InGa2P3 (P3m1)
functional: PW91
remark: doubtful: it includes the strain energy of another functional's geometry
ΔE$_f$: -0.34 eV/atom

VPtNi (Imm2, orthorhombic)
functional: RPBE
remark: doubtful: it includes the strain energy of another functional's geometry
ΔE$_f$: -0.43 eV/atom

Sc$_6$C$_5$N (C2/m, monoclinic)
functional: PET-OMat-S (machine-learned potential)
ΔE$_f$: -0.48 eV/atom

PbSc$_2$B$_2$O$_7$ (R32, rhombohedral)
functional: GGA-PBEsol
ΔE$_f$: -2.65 eV/atom

Li2MgCo (P-42m)
functional: GGA-PBE
ΔE$_f$: 0.20 eV/atom

VSnS$_4$ (Cmmm, orthorhombic)
functional: r²SCAN
ΔE$_f$: -0.59 eV/atom

ordered Al$_{0.25}$In$_{0.75}$As (P-43m, cubic)
functional: GGA-PBE
ΔE$_f$: -0.29 eV/atom

ordered Zr$_{0.5}$Ti$_{0.5}$GeSi (F222, orthorhombic)
functional: GGA-PBEsol
ΔE$_f$: -0.59 eV/atom

Cu$_4$SnSb$_{10}$ (R3m, rhombohedral)
functional: DFT-LDA
ΔE$_f$: 0.36 eV/atom

antiperovskite Mn$_3$AlN (Pm-3m, cubic)
functional: GGA-PBEsol
ΔE$_f$: -0.50 eV/atom

Sr2MnVO5 (Ima2)
functional: PBE+U
ΔE$_f$: -2.72 eV/atom

TiTaWN3 (Pm)
functional: r2SCAN+rVV10
remark: doubtful: it includes the strain energy of another functional's geometry
ΔE$_f$: -1.32 eV/atom

NbSn$_2$S$_5$Se (P3m1, trigonal)
functional: r2SCAN+D3(BJ)
ΔE$_f$: -0.73 eV/atom

Ta3CB2 (Amm2)
functional: r2SCAN+rVV10
remark: doubtful: it includes the strain energy of another functional's geometry
ΔE$_f$: -0.41 eV/atom

ordered Ba$_{0.5}$Sr$_{0.5}$HfO$_3$ (P4/mmm, tetragonal)
functional: GGA-PBE
remark: doubtful: it includes the strain energy of another functional's geometry
ΔE$_f$: -3.29 eV/atom

ordered Mg$_{0.375}$Zn$_{0.625}$O (Pm, monoclinic), Pm order with 46% unlike pairs
functional: GGA-PBEsol
ΔE$_f$: -1.95 eV/atom

MnCoFe$_6$ (R-3m, rhombohedral)
functional: GGA-PBE
remark: doubtful: it includes the strain energy of another functional's geometry
ΔE$_f$: 0.04 eV/atom

KNi$_3$F$_7$ (Imma, orthorhombic)
functional: PBE+U
ΔE$_f$: -2.42 eV/atom

Tm$_6$MnGe$_2$S$_{14}$ (P3, trigonal)
functional: GGA-PBE
ΔE$_f$: -1.77 eV/atom

FePb2TaO6 (Fm-3m)
functional: r²SCAN
remark: doubtful: it includes the strain energy of another functional's geometry
ΔE$_f$: -2.06 eV/atom

Ba$_3$ZrPb$_2$O$_9$ (P-3m1, trigonal)
functional: GGA-PBE
remark: doubtful: it includes the strain energy of another functional's geometry
ΔE$_f$: -2.21 eV/atom

ordered Hf$_{0.25}$Zr$_{0.25}$Ti$_{0.5}$O$_2$ (Cmm2, orthorhombic)
functional: DFT-LDA
remark: doubtful: it includes the strain energy of another functional's geometry
ΔE$_f$: -3.62 eV/atom

GeSi3O8 (R3m)
functional: GGA-PBEsol
ΔE$_f$: -2.54 eV/atom

LuVIn (Fmm2, orthorhombic)
functional: GGA-PBEsol
ΔE$_f$: 0.03 eV/atom